Computed values

Calculations on asymmetric Σ75 boundary between bcc W grains with (3 4̄ 0) and (2 1̄1 10) boundary planes, misorientation 52.2°, with an interstitial O atom (117 sites prescreened with a machine-learned potential, this one at rank 3 from the most stable, 0.66 solute atoms per square nanometre) with RPBE (remark: not checked against measurements) yield an impurity segregation energy from the most stable site in the tungsten bulk (negative if the impurity is bound) of -3.10 eV.